compound & case & theory & remark & result \\
\hline
amorphous Ga-Zn oxide (Ga:Zn = 2:1) & O atom (bonded to 2 Ga and 1 Zn at 1.88 to 2.13 Å), defect-free, quenched sample 1 & r²SCAN with semicore states & such values missed their lab check; a learned potential made the glass & NQCC C_Q for ¹⁷O -3.86 MHz \\
non-crystalline Ga-Zn oxide of metal composition Ga:Zn = 1:5 & O atom (bonded to 1 Ga and 2 Zn; to 1 Ga and 3 Zn without the defect; 3.70 Å from the defect) at an O vacancy (charge +2; the missing O was bonded to 1 Ga and 2 Zn; nearest metals Zn at 2.0 Å, Ga at 2.0 Å, Zn at 2.5 Å, Zn at 3.2 Å and Ga at 3.2 Å) & LAK on r²SCAN geometries & such values missed their lab check; a learned potential made the glass & NQCC C_Q for ¹⁷O 3.94 MHz \\
amorphous In-Ga-Zn oxide (In:Ga:Zn = 1:3:2) & O atom (bonded to 2 Ga and 1 Zn; to 2 Ga and 2 Zn without the defect; 2.78 Å from the defect) at an O vacancy holding two H (charge +2; as one H on metal and a hydroxyl; the missing O was bonded to 1 Ga and 3 Zn; nearest metals Ga at 1.7 Å, Zn at 2.1 Å, Zn at 2.2 Å, Zn at 2.7 Å and Ga at 3.0 Å) & LAK on r²SCAN geometries & such values missed their lab check; a learned potential made the glass; includes a lasting rearrangement of the glass & NQCC C_Q for ¹⁷O 4.93 MHz \\
a-In–Ga–Zn–O with cation ratio In:Ga:Zn = 2:1:1 & O atom (bonded to 4 In; 3.93 Å from the defect) at interstitial H (charge +1; as a hydroxyl; nearest metals In at 2.4 Å, In at 2.5 Å, Ga at 2.6 Å, In at 2.8 Å and In at 3.0 Å) & r2SCAN meta-GGA & such values missed their lab check; a learned potential made the glass; the sign means little, as η is near 1 & NQCC C_Q for ¹⁷O 1.91 MHz; asymmetry parameter η of the electric field gradient tensor 0.93 \\
amorphous In-Ga-Zn oxide (In:Ga:Zn = 3:1:2) & O atom (bonded to 1 In, 1 Ga and 1 Zn; 2.72 Å from the defect) at interstitial H (charge -1; as H on metal; nearest metals Zn at 1.6 Å, Zn at 1.7 Å, Ga at 3.1 Å, In at 3.3 Å and In at 3.3 Å) & HSE06 on r²SCAN geometries & such values missed their lab check; a learned potential made the glass; usually not the lowest form at this charge & NQCC C_Q for ¹⁷O -4.89 MHz \\
a-InGaZnO₄ at a low density of 5.53 g/cm³ & O atom (bonded to 1 Ga and 2 Zn; to 1 Ga and 3 Zn without the defect; 3.02 Å from the defect) at an O vacancy holding one H (charge +1; as H on metal; the missing O was bonded to 1 Ga and 3 Zn; nearest metals Ga at 1.9 Å, Zn at 2.1 Å, Zn at 2.7 Å, Zn at 3.3 Å and Zn at 3.4 Å) & HSE06 on r²SCAN geometries & such values missed their lab check; a learned potential made the glass & NQCC C_Q for ¹⁷O 3.80 MHz \\
a-In–Ga–Zn–O with cation ratio In:Ga:Zn = 2:1:3 & O atom (bonded to 1 In, 1 Ga and 1 Zn; 3.28 Å from the defect) at an O vacancy holding one H (charge +1; as H on metal; the missing O was bonded to 1 In and 2 Zn; nearest metals Zn at 2.0 Å, Zn at 2.2 Å, In at 2.5 Å, Zn at 3.0 Å and In at 3.1 Å) & LAK on r²SCAN geometries & such values missed their lab check; a learned potential made the glass & NQCC C_Q for ¹⁷O 4.21 MHz \\
a-In–Ga–Zn–O with cation ratio In:Ga:Zn = 3:1:1 & O atom (bonded to 3 In and 1 Zn; 2.78 Å from the defect) at an O vacancy holding two H (charge +2; as one H on metal and a hydroxyl; the missing O was bonded to 1 In and 3 Zn; nearest metals In at 2.0 Å, Zn at 2.1 Å, Zn at 2.3 Å, Zn at 2.8 Å and Zn at 3.1 Å) & HSE06 on r²SCAN geometries & such values missed their lab check; a learned potential made the glass & NQCC C_Q for ¹⁷O 2.52 MHz \\